a collision-limit estimate on r2SCAN-D4//PBE0-D3(BJ) predicts that the gas-phase reaction [Sr(OtBu)2]2 → 2 Sr(OtBu)2 (remark: not checked against measurements) has a log10 of the upper-bound first-order rate constant (s⁻¹) in the high-pressure limit at 200 °C of -6.4, a log10 of the upper-bound first-order rate constant (s⁻¹) in the high-pressure limit at 300 °C of -1.4 and a log10 of the upper-bound first-order rate constant (s⁻¹) in the high-pressure limit at 400 °C of 2.1. a collision-limit estimate on CCSD(T)//PBE0-D3(BJ) predicts that the gas-phase reaction SnH3 → SnH2 + H (remark: not checked against measurements) has a log10 of the upper-bound first-order rate constant (s⁻¹) in the high-pressure limit at 200 °C of -5.9, a log10 of the upper-bound first-order rate constant (s⁻¹) in the high-pressure limit at 300 °C of -2.1 and a log10 of the upper-bound first-order rate constant (s⁻¹) in the high-pressure limit at 400 °C of 0.6. a collision-limit estimate on ωB97M-V//PBE0-D3(BJ) predicts that the gas-phase reaction MnCp(CO)2(N2) → MnCp(CO)2 + N2 (remark: not checked against measurements; unsure, as CCSD(T) disagrees; a ground state's spin is unsure) has a log10 of the upper-bound first-order rate constant (s⁻¹) in the high-pressure limit at 200 °C of 10.4, a log10 of the upper-bound first-order rate constant (s⁻¹) in the high-pressure limit at 300 °C of 11.8 and a log10 of the upper-bound first-order rate constant (s⁻¹) in the high-pressure limit at 400 °C of 12.8. a collision-limit estimate on PBE0-D3(BJ) predicts that the gas-phase reaction Ta(NEt)(OtBu)3 → Ta(NEt)(OtBu)2 + OtBu (remark: not checked against measurements) has a log10 of the upper-bound first-order rate constant (s⁻¹) in the high-pressure limit at 200 °C of -31.0, a log10 of the upper-bound first-order rate constant (s⁻¹) in the high-pressure limit at 300 °C of -21.9 and a log10 of the upper-bound first-order rate constant (s⁻¹) in the high-pressure limit at 400 °C of -15.5. a collision-limit estimate on ωB97M(2)//PBE0-D3(BJ) gives the gas-phase reaction B(OH)3 → B(OH)2 + OH (remark: not checked against measurements) a log10 of the upper-bound first-order rate constant (s⁻¹) in the high-pressure limit at 200 °C of -49.2, a log10 of the upper-bound first-order rate constant (s⁻¹) in the high-pressure limit at 300 °C of -37.3 and a log10 of the upper-bound first-order rate constant (s⁻¹) in the high-pressure limit at 400 °C of -29.0. a collision-limit estimate on ωB97M(2)//PBE0-D3(BJ) predicts that the gas-phase reaction POCl3 → POCl2 + Cl (remark: not checked against measurements) has a log10 of the upper-bound first-order rate constant (s⁻¹) in the high-pressure limit at 200 °C of -21.9, a log10 of the upper-bound first-order rate constant (s⁻¹) in the high-pressure limit at 300 °C of -15.0 and a log10 of the upper-bound first-order rate constant (s⁻¹) in the high-pressure limit at 400 °C of -10.1. a collision-limit estimate on ωB97M(2)//PBE0-D3(BJ) predicts that the gas-phase reaction AlMeCl2(OH2) → AlMeCl2 + H2O (remark: not checked against measurements) has a log10 of the upper-bound first-order rate constant (s⁻¹) in the high-pressure limit at 200 °C of 6.5, a log10 of the upper-bound first-order rate constant (s⁻¹) in the high-pressure limit at 300 °C of 8.3 and a log10 of the upper-bound first-order rate constant (s⁻¹) in the high-pressure limit at 400 °C of 9.6. a collision-limit estimate on r2SCAN-D4//PBE0-D3(BJ) predicts that the gas-phase reaction W(NMe2)5 → W(NMe2)4 + NMe2 (remark: not checked against measurements) has a log10 of the upper-bound first-order rate constant (s⁻¹) in the high-pressure limit at 200 °C of -1.4, a log10 of the upper-bound first-order rate constant (s⁻¹) in the high-pressure limit at 300 °C of 2.3 and a log10 of the upper-bound first-order rate constant (s⁻¹) in the high-pressure limit at 400 °C of 4.8. a collision-limit estimate on r2SCAN-D4//PBE0-D3(BJ) predicts that the gas-phase reaction Ti(iPr)Cl3 → TiCl3 + iPr (remark: not checked against measurements) has a log10 of the upper-bound first-order rate constant (s⁻¹) in the high-pressure limit at 200 °C of -2.7, a log10 of the upper-bound first-order rate constant (s⁻¹) in the high-pressure limit at 300 °C of 1.1 and a log10 of the upper-bound first-order rate constant (s⁻¹) in the high-pressure limit at 400 °C of 3.7. a collision-limit estimate on ωB97M(2)//PBE0-D3(BJ) predicts that the gas-phase reaction Ag(acnac) → Ag + acnac (acnac: 4-methylamino-3-penten-2-onato) (remark: not checked against measurements) has a log10 of the upper-bound first-order rate constant (s⁻¹) in the high-pressure limit at 200 °C of -8.0, a log10 of the upper-bound first-order rate constant (s⁻¹) in the high-pressure limit at 300 °C of -3.7 and a log10 of the upper-bound first-order rate constant (s⁻¹) in the high-pressure limit at 400 °C of -0.6. a collision-limit estimate on CCSD(T)//PBE0-D3(BJ) predicts that the gas-phase reaction SnMe3(OPh) → SnMe3 + OPh (remark: not checked against measurements) has a log10 of the upper-bound first-order rate constant (s⁻¹) in the high-pressure limit at 200 °C of -13.7, a log10 of the upper-bound first-order rate constant (s⁻¹) in the high-pressure limit at 300 °C of -8.0 and a log10 of the upper-bound first-order rate constant (s⁻¹) in the high-pressure limit at 400 °C of -4.0. a collision-limit estimate on PBE0-D3(BJ) predicts that the gas-phase reaction GaCl3(PH3) → GaCl3 + PH3 (remark: not checked against measurements) has a log10 of the upper-bound first-order rate constant (s⁻¹) in the high-pressure limit at 200 °C of 9.2, a log10 of the upper-bound first-order rate constant (s⁻¹) in the high-pressure limit at 300 °C of 10.5 and a log10 of the upper-bound first-order rate constant (s⁻¹) in the high-pressure limit at 400 °C of 11.5. a collision-limit estimate on CCSD(T)//PBE0-D3(BJ) predicts that the gas-phase reaction WBr3 → WBr2 + Br (remark: not checked against measurements; a ground state's spin is unsure) has a log10 of the upper-bound first-order rate constant (s⁻¹) in the high-pressure limit at 200 °C of -22.8, a log10 of the upper-bound first-order rate constant (s⁻¹) in the high-pressure limit at 300 °C of -15.9 and a log10 of the upper-bound first-order rate constant (s⁻¹) in the high-pressure limit at 400 °C of -11.0. a collision-limit estimate on r2SCAN-D4//PBE0-D3(BJ) predicts that the gas-phase reaction AuCl(CNMe) → AuCl + CNMe (CNMe: methyl isocyanide) (remark: not checked against measurements) has a log10 of the upper-bound first-order rate constant (s⁻¹) in the high-pressure limit at 200 °C of -14.3, a log10 of the upper-bound first-order rate constant (s⁻¹) in the high-pressure limit at 300 °C of -8.7 and a log10 of the upper-bound first-order rate constant (s⁻¹) in the high-pressure limit at 400 °C of -4.7. a collision-limit estimate on ωB97M-V//PBE0-D3(BJ) gives the gas-phase reaction FeF → Fe + F (remark: not checked against measurements; a ground state's spin is unsure) a log10 of the upper-bound first-order rate constant (s⁻¹) in the high-pressure limit at 200 °C of -33.2, a log10 of the upper-bound first-order rate constant (s⁻¹) in the high-pressure limit at 300 °C of -24.7 and a log10 of the upper-bound first-order rate constant (s⁻¹) in the high-pressure limit at 400 °C of -18.8. a collision-limit estimate on PBE0-D3(BJ) predicts that the gas-phase reaction SrMe2 → SrMe + Me (remark: not checked against measurements) has a log10 of the upper-bound first-order rate constant (s⁻¹) in the high-pressure limit at 200 °C of -4.2, a log10 of the upper-bound first-order rate constant (s⁻¹) in the high-pressure limit at 300 °C of -0.6 and a log10 of the upper-bound first-order rate constant (s⁻¹) in the high-pressure limit at 400 °C of 1.9.